DFT results

| Formula | Space group | Method | Remark | ΔE<sub>f</sub> [eV atom⁻¹] | experiment |
|---|---|---|---|---|---|
| monoclinic Mo<sub>2</sub>SSe<sub>2</sub>Te | Cm, No. 8 | rVV10 | - | -0.6 | - |
| rhombohedral Ge<sub>7</sub>Si<sub>6</sub>C<sub>3</sub> | R3m, No. 160 | LDA | - | 0.4 | - |
| orthorhombic PdPtS<sub>4</sub> | Fdd2, No. 43 | LDA | doubtful: it includes the strain energy of another functional's geometry | -0.4 | - |
| orthorhombic Nb<sub>3</sub>As<sub>2</sub>P | Imm2, No. 44 | MACE-MPA-0 (machine-learned potential) | - | -0.8 | - |
| rhombohedral Sr<sub>7</sub>CaNi<sub>2</sub>S<sub>12</sub> | R32, No. 155 | PBEsol | - | -1.6 | - |
| tetragonal BaGaAl | P4/nmm, No. 129 | HSE06 | doubtful: it includes the strain energy of another functional's geometry | -0.4 | - |
| RuRhCoAl | P3m1 | r2SCAN | - | -0.2 | - |
| Cu8P | I4/mmm | PBEsol | - | 0.0 | - |
| monoclinic TiNbSi<sub>4</sub> | C2/m, No. 12 | MS-PBEl | doubtful: it includes the strain energy of another functional's geometry | -0.4 | - |
| tetragonal RhNi<sub>2</sub>Al<sub>3</sub> | P4/mmm, No. 123 | TM | doubtful: it includes the strain energy of another functional's geometry | -0.8 | - |
| monoclinic Fe<sub>3</sub>Pt<sub>6</sub>MnNi<sub>2</sub> | C2/m, No. 12 | MACE-MPA-0 (machine-learned potential) | not the ground state | -0.2 | - |
| monoclinic Hf<sub>4</sub>NbS<sub>10</sub> | C2/m, No. 12 | HSE06+D3(BJ) | doubtful: it includes the strain energy of another functional's geometry | -1.7 | - |
| Sc2SiTe | R-3m | HSE06 | doubtful: it includes the strain energy of another functional's geometry | -1.1 | - |
| rhombohedral GaAl<sub>3</sub>PSb<sub>3</sub> | R3m, No. 160 | r2SCAN+rVV10 | - | -0.2 | - |
| tetragonal Mg<sub>3</sub>Sn<sub>5</sub>O<sub>8</sub> | P4mm, No. 99 | rVV10 | - | -1.8 | - |
| In3Al2P2As3 | Imm2 | r2SCAN | - | -0.5 | - |
| monoclinic Ag<sub>2</sub>PdO<sub>2</sub> | C2/m, No. 12 | r2SCAN+rVV10 | doubtful: it includes the strain energy of another functional's geometry | -0.3 | - |
| monoclinic KNaTl<sub>2</sub>O<sub>2</sub> | Cm, No. 8 | WC | doubtful: it includes the strain energy of another functional's geometry | -1.0 | - |
| alpha-stannous oxide | P4/nmm, No. 129 | SevenNet-0 (machine-learned potential) | doubtful: it includes the strain energy of another functional's geometry | -1.3 | formation enthalpy -68.4 kcal/mol (single crystal, 298 K) |
| MnAl | I41/amd | PBEsol | - | -0.2 | MnAl (phase not stated): formation enthalpy -43.4 kJ/mol |
| hexagonal YHg<sub>3</sub> | P6<sub>3</sub>/mmc, No. 194 | HSE06 | doubtful: it includes the strain energy of another functional's geometry | -0.5 | - |
| orthorhombic Mg<sub>2</sub>Ag<sub>3</sub>In | Cmmm, No. 65 | HSE06 | doubtful: it includes the strain energy of another functional's geometry | -0.2 | - |
| tetragonal Ba<sub>2</sub>CuN<sub>2</sub> | I4/mmm, No. 139 | LDA | doubtful: it includes the strain energy of another functional's geometry | -0.5 | - |
| hexagonal Ti<sub>3</sub>Ni | P6<sub>3</sub>/mmc, No. 194 | MACE-MPA-0 (machine-learned potential) | - | -0.1 | - |
| trigonal Ba<sub>2</sub>Sr<sub>7</sub> | P-3m1, No. 164 | r2SCAN+D3(BJ)+SOC | doubtful: it includes the strain energy of another functional's geometry | 0.0 | - |
| monoclinic InAl<sub>4</sub>BP<sub>6</sub> | Cm, No. 8 | r2SCAN-L | doubtful: it includes the strain energy of another functional's geometry | -0.5 | - |
| trigonal Pt<sub>7</sub>Au<sub>2</sub> | P-31m, No. 162 | TM | doubtful: it includes the strain energy of another functional's geometry | 0.0 | - |
| orthorhombic Ni<sub>10</sub>As<sub>2</sub>TeSe<sub>3</sub> | Amm2, No. 38 | SevenNet-l3i5 (machine-learned potential) | doubtful: it includes the strain energy of another functional's geometry | -0.3 | - |
| rhombohedral Hf<sub>5</sub>NbN<sub>6</sub> | R32, No. 155 | r2SCAN-L | - | -1.8 | - |
| Cd4SeSTe2 | I-4 | HSE06 | - | -0.7 | - |
| hexagonal Ta<sub>2</sub>W<sub>3</sub>C<sub>5</sub> | P-6m2, No. 187 | HSE06 | - | -0.2 | - |
| ScTi4Ir5 | P4/mmm | r2SCAN+SOC | doubtful: it includes the strain energy of another functional's geometry | -1.0 | - |